Simulation summary

With r2SCAN+D3(BJ)-ATM, we obtain for a (100) film of strontium calcium titanium oxide (SrCaTi2O6) (with a thickness of about 8 Å) an electron affinity of 3.49 eV. Calculations on the (010) surface of InSc2BN4 [Cm] (6.9 Å film) with HSEsol (remark: doubtful: the cells may differ in a second way, such as a distortion that only some of them made, so their differences needn't come from the stated change) yield an electron affinity of 2.20 eV. Calculations on the (11-20) facet of trigonal magnesium cadmium zinc sulfide (MgCdZn2S4) [P3m1] (9.8 Å thick film) with HSE yield an electron affinity of 3.28 eV. Calculations on the (11-20) facet of rhombohedral Sn2SSe [R-3m] (4.1 Å thick film) with HSE yield an electron affinity of 3.43 eV. With DFT-LDA, we obtain for the (11-20) surface of InBAs2 [R3m] (5.7 Å film) an electron affinity of 3.94 eV. Calculations on the (010) facet of monoclinic lanthanum tantalate [C2/c] (17.1 Å thick film) with GGA-PBEsol yield an electron affinity of 3.13 eV. Calculations on a sheet of monoclinic Ga2AsI [Cm] (1L) with DFT-LDA (remark: doubtful) yield an electron affinity of 4.51 eV. Calculations on the (100) facet of orthorhombic Si2CGe [Pmn2_1] (3.4 Å thick film) with GGA-PBE yield an electron affinity of 4.06 eV. With HSE03, we obtain for the (110) facet of beta-yttrium disilicate [C2/m] (5.4 Å thick film) an electron affinity of 2.02 eV. With DFT-LDA, we obtain for the (100) facet of monoclinic SnGeSi [C2/m] (18.6 Å film with H-terminated surfaces) an electron affinity of 4.28 eV. Calculations on the (001) facet of monoclinic GeSi2N4 [P2_1/m] (13.6 Å thick film) with GGA-PBEsol yield an electron affinity of 4.16 eV. With HSE06@PBE, we obtain for V_Ge^0 in a sheet of germanium monosulfide (32-site supercell) an electron affinity of 5.03 eV. Calculations on the (11-20) facet of rhombohedral Cd5S4Se [R3m] (4.2 Å thick film) with GGA-PBEsol yield an electron affinity of 3.86 eV. Calculations on the (11-20) facet of rhombohedral indium aluminum nitride (InAlN2) [R-3m] (9.2 Å thick film) with r2SCAN+D4 yield an electron affinity of 4.51 eV. Calculations on S_I (site 2 of 3) in a sheet of Mg4I3Br5 (16.7% S-doped) with HSE06@PBE yield an electron affinity of 5.53 eV. With GGA-PBEsol, we obtain for the (010) facet of orthorhombic Ga2AlPAs2 [Imm2] (5.9 Å thick film) an electron affinity of 5.13 eV. With r²SCAN, we obtain for a sheet of Ge4H an electron affinity of 4.10 eV. Calculations on the (110) facet of c-boron phosphide (6.4 Å thick film) with r2SCAN+D4 yield an electron affinity of 5.11 eV. Calculations on the (010) surface of GaAl2P3 [Imm2] (17.5 Å film) with PBE0@PBE yield an electron affinity of 3.84 eV. With GGA-PBE, we obtain for a (11-20) film of ZnSiCS (approximately 8 Å thick, indexed in the ordered unit cell, with Te on the outermost S sites) an electron affinity of 3.83 eV. With PBE+D3, we obtain for the (110) facet of tetragonal sodium lanthanum oxide [I4_1/amd] (8.5 Å thick film) an electron affinity of 1.65 eV. Calculations on the (001) facet of cubic thallium chloride [Fm-3m] (6.5 Å thick film) with GGA-PBEsol yield an electron affinity of 2.41 eV. With HSE03, we obtain for a sheet of ZrSn2Se3S3 (remark: doubtful) an electron affinity of 5.57 eV. With r²SCAN, we obtain for the (010) surface of MgZnO2 [Pmc21] (5.6 Å film) an electron affinity of 2.89 eV.